Computed values

Br6RbTa in F-43m
functional: r2SCAN+rVV10
4p-projected electron count per Rb site in the occupied bands: 6.0
centroid of the occupied Rb 4p PDOS (E_VBM = 0): -9.52 eV
5d-projected electron count per Ta site in the occupied bands: 3.4
4p-projected electron count per Br site in the occupied bands: 5.3
centroid of the occupied Br 4p PDOS (E_VBM = 0): -1.71 eV

InGaF4 in C2/c
functional: r2SCAN
5s-projected electron count per In site in the occupied bands: 1.7
centroid of the occupied In 5s PDOS (E_VBM = 0): -1.99 eV
5p-projected electron count per In site in the occupied bands: 0.5
centroid of the occupied In 5p PDOS (E_VBM = 0): -4.30 eV
4s-projected electron count per Ga site in the occupied bands: 0.4
centroid of the occupied Ga 4s PDOS (E_VBM = 0): -8.91 eV